With HSE06, we obtain for Sb6O13 (space group Imm2) a calculated least direct gap of 3.66 eV, a calculated band gap with spin-orbit coupling of 3.22 eV and a calculated least direct gap with spin-orbit coupling of 3.66 eV. Calculations on In2BaO4 (space group Fd-3m) with r2SCAN yield a distance to the next valence band of 0.00 eV. With r2SCAN, we obtain for V5B2Sb (space group I4/mcm) a field gradient Vzz (B) of 0.51 ×10²¹ V/m², a field gradient's asymmetry (B) of 0.19, a quadrupole coupling size (B) of 0.503 MHz, a highest NQR line (B) of 0.253 MHz, a field gradient Vzz (Sb) of 8.49 ×10²¹ V/m² and a field gradient's asymmetry (Sb) of 0.00. With r2SCAN, we obtain for Pb2Mg4Cs (space group R-3m) an interband ε2 (0.5 eV) of 12, an interband ε2 (0.75 eV) of 25, an interband ε2 (1 eV) of 11, an interband ε2 (1.25 eV) of 20, an interband ε2 (1.5 eV) of 28 and an interband ε2 (2 eV) of 21. With r2SCAN, we obtain for Al4AgPd3Sr2 (space group P-4m2) an electrons per atom (filled shells, Pd 4d) of 9.4, a band centre from the Fermi level (filled shells, Pd 4d) of -3.53 eV, an electrons per atom (filled shells, Ag 4d) of 9.8, a band centre from the Fermi level (filled shells, Ag 4d) of -5.74 eV, an electrons per atom (filled shells, Al 3p) of 2.3 and a band centre from the Fermi level (filled shells, Al 3p) of -2.58 eV. Calculations on Ca5Y3S8 (space group R-3m) with r2SCAN (remark: metallic, and in good metals electrons carry most of the heat) yield a bulk over shear modulus of 1.47, a longitudinal sound speed of 6.45 km/s, a transverse sound speed of 3.85 km/s, a mean sound speed of 4.27 km/s, a Debye temperature of 452 K and a minimum lattice thermal conductivity of 1.0 W/(m K). With r²SCAN shifted to the HSE06 gap, we obtain for KAcTiO4 (space group P4/nmm) a refractive index at 589 nm (across c) of 2.02 and a refractive index at 589 nm (along c) of 2.05. With HSE06, we obtain for K2GeVF6 (space group P-1) a calculated least direct gap of 3.59 eV. With r²SCAN+U, we obtain for FePO4F (space group C2/c) an elastic constant (C44) of 21.8 GPa, an elastic constant (C55) of 68.2 GPa, an elastic constant (C66) of 35.6 GPa, an elastic constant (C15) of -14.3 GPa, an elastic constant (C25) of 10.0 GPa and an elastic constant (C35) of 22.9 GPa. Calculations on RuBi2AgO6 (space group R3) with r2SCAN yield a bulk over shear modulus of 5.81, a longitudinal sound speed of 3.49 km/s, a transverse sound speed of 1.31 km/s, a mean sound speed of 1.48 km/s, a Debye temperature of 183 K and a minimum lattice thermal conductivity of 0.58 W/(m K). With HSE06, we obtain for Zr2CuTe4 (space group Fd-3m) a calculated band gap of 0.00 eV. Calculations on Pd8Mn2Ta (space group C2/m) with r2SCAN yield a mean Bader basin volume (Ta) of 12.8 Å³, a mean Bader basin volume (Mn) of 11.3 Å³ and a mean Bader basin volume (Pd) of 16.2 Å³. Calculations on In3AgSb2Te2 (space group P-4m2) with HSE06 yield a calculated least direct gap of 0.45 eV, a calculated band gap with spin-orbit coupling of 0.22 eV and a calculated least direct gap with spin-orbit coupling of 0.22 eV. Calculations on Sc3NbRu4 (space group I4/mmm) with r2SCAN yield a permittivity at 633 nm (ε1) of 5.1 and a permittivity at 633 nm (ε2) of 24. With r²SCAN+rVV10, we obtain for C18H14MnN8O4 (space group P-1) an electron mass (at 9° from [1−10]) of 2.0 m_e and an electron mass (at 8° from [110]) of 4.8 m_e. With r2SCAN, we obtain for AgIrMg5 (space group P4/mmm) a states at the Fermi level of 0.34 per eV per atom.